Computed values

crystal	space group	system	theory	result
tetragonal tantalum nitride Ta4N5	I4/m	-	r²SCAN+DMFT at 600 K	relative DMFT spectral weight of the magnetic ions at the poorer gap edge (taken as 0 for no gap or a gap set by a wide band) 0.00 %
triclinic Ba3Br4Cl2	P1	-	diffusion Monte Carlo on cohesion (with LDA's fixed nodes, against r²SCAN+rVV10)	DMC correction to the cohesive energy -0.11 eV atom⁻¹
Y2Pd12Ge7	P-3	(21-30) surface	r2SCAN meta-GGA	surface energy per unit area 1.33 J/m2
monoclinic intermetallic Ti3Nb2Mo (012) surface	P2_1/m	-	r2SCAN meta-GGA	work function φ 4.20 eV